Calculated properties

crystal & symmetry & method & theoretical least direct gap [eV] \\
\hline
KCrSe & Cmcm & HSE06 & 2.47 \\